Calculated properties

YCo4Sn2Ge4 (001) surface (space group I-42m), d_slab = 12.5 Å by HSE12s → work function 4.88 eV
sinoite (Si2N2O), Ru-on-Si substitution, Ru doping level: 25% by sX-LDA → theoretical max. energy gap near E_F 2.262 eV, theoretical ε(lowest unoccupied) − ε(highest occupied) 2.262 eV
Ni6SiS2 (space group I4mm), (100) surface, 3.5 Å film by r²SCAN+rVV10 → work function 4.79 eV
As2S5 (space group Fdd2), Te-on-S substitution (next to 2 As), Te doping level: 10% by DD-RSH-CAM+SOC → theoretical max. energy gap near E_F 3.515 eV, theoretical ε(lowest unoccupied) − ε(highest occupied) 3.515 eV; vs experiment: undoped As2S5 (amorphous): optical gap = 2.2 eV (optical absorption edge)
Hf2SSe3 (space group Pmn21), free-standing 2D crystal, 2 monolayers by optB88-vdW (remark: doubtful) → CBM depth below vacuum 5.21 eV
CrZn4 (110) surface (space group I4/m), d_slab = 4.2 Å by HSE06 hybrid DFT → net spin moment 0.69 μB/atom
CrIr3 (space group P63/mmc) by r2SCAN meta-GGA → atomic volume 13.7 Å³ per atom
Ti2NiPd3Si2Ge2 (space group C2) by GGA-PBEsol → theoretical E_g 0.00 eV
CsTl4I5 (001) surface (space group Immm), d_slab = 12.5 Å by HSE06 hybrid DFT → CBM depth below vacuum 2.36 eV
Sc4Zr (space group I4/m) by GGA-PBEsol (remark: without LO-TO splitting) → highest Γ-point phonon frequency 215 cm⁻¹
1T-Li2NiO2 (0001) surface, d_slab = 4.9 Å by HSE06 hybrid DFT → IP 3.98 eV
V2MoSi (space group P42/mmc) by HSE12s (remark: doubtful: the average over energy may be far from the value at the Fermi level itself, and can even change the other way) → density of states N(E) averaged over approximately E_F ± 0.4 eV 0.504 states/eV per atom
Ti2NiPtGe2 (space group P-4m2) by HSE06 hybrid DFT → shear modulus (VRH average) 81.27 GPa, polycrystalline Young's modulus (Hill) 209.9 GPa, mixing enthalpy with respect to F-43m TiPtGe and F-43m TiNiGe 23.15 meV atom⁻¹, ν_VRH 0.291, longitudinal acoustic velocity (polycrystalline average) 5.690 km s⁻¹, isotropic aggregate V_S 3.088 km s⁻¹
SrO2 (space group Pnma) by GGA-PBEsol → E_f -1.98 eV per atom; vs experiment: SrO2 (tetragonal, I4/mmm): formation enthalpy = -633.5 kJ/mol (298 K)
Ga4TeSeS2 (space group Pm) by mTASK → theoretical E_g 2.39 eV
HfTi2V2N5 (110) surface (space group I4/mmm), d_slab = 8.5 Å by TM → density of states N(E) averaged over approximately E_F ± 0.2 eV 0.540 states/eV per atom